First-principles data

## RbAlSe2O8 (P-3m1), at 8 GPa
GGA-PBEsol results
volume: 13.4 Å³/atom